DFT results

Formula & Symmetry & Case & Functional & In–N interatomic distance (3 closest N neighbours) [Å] & In–N stretching force constant for the 3 nearest N neighbors [eV/Å²] & In–N distance (4th nearest N atom) [Å] & k_stretch(In–N) for the 4th nearest N [eV/Å²] \\
\hline
wurtzite GaN & P63mc & In-for-Ga substitution, neutral & r²SCAN & 2.11 & 9.9 & 2.12 & 9.4 \\